First-principles data

| Compound | Case | Method | Remark | Result |
|---|---|---|---|---|
| β-phase Si3N4 (0001) surface with areal densities of 6.0 NH2/nm² and 6.0 NH/nm² | band of the scissor of NH2 bonded to Si (3 modes per cell) at the reacting site before the step N-H* + Ru(EtCp)(dmpd) → N-Ru(EtCp)* + Hdmpd (dmpd = 2,4-dimethylpentadienyl), 1.5 nm² cell | DFT-PBEsol | not checked against measurements | integrated IR absorption intensity per cell, polarised along the surface normal 88 km/mol |
| monoclinic ZrO2 | yttrium–nitrogen complex (Y_Zr–N_O), charge +1, spin 1/2, on the O site with 3 Zr at a mean 2.09 Å, about C1 symmetry, nucleus: Zr with 6 O at 2.07 to 2.28 Å and 1 N at 2.28 Å, 2.28 Å from the atom with the most spin | PBEsol on HSE06 geometries | the isotropic part lacks core polarization | axial hyperfine parameter b of ⁹¹Zr (defined by A∥ = a + 2b) 0.50 MHz |
| gas-phase protolysis SiH(N(CH3)2)3 + PH3 → CH3N(CH3)Si(N(CH3)2)(PH2)N(CH3)CH3 + H2 | - | ωB97M-V//ωB97X-D3(BJ) | this method missed its lab check on activation energies | activation enthalpy at 298 K relative to the separated reactants on the singlet surface 249.2 kJ mol⁻¹ |
| reaction of ScCl2(H2O)–OSc(OH)2(H2O) (model compound for Sc2O3) with HF and the H3O⁺ ion that cleaves the Sc–O linkage in water | 3 further explicit waters, etchant at 1 mol/L, its parts already together, a path on which the metal first binds the new group | ωB97M-V/SMD//B3LYP-D4 | this method missed its lab check; the change with temperature is unreliable; the metal has fewer neighbors than in many solids, so may react far more easily than its film; the metal may hold too few waters; ωB97M-V's barriers on metals are below measured ones; forms with a further bridge, which can be much lower, were left out | ΔG‡ at 80 °C (maximum rise in G from the reactants or any prior minimum) 44.3 kJ mol⁻¹; log10 of the Eyring rate constant per bond (s⁻¹) at 80 °C and 1 M preassociated etchant 6.3 |